Simulation summary

[r2SCAN] CoPtGe in F-43m, cubic: density of states within about 0.2 eV of the Fermi level = 0.501 states/eV per atom, mean Fermi velocity = 5.806 10⁵ m/s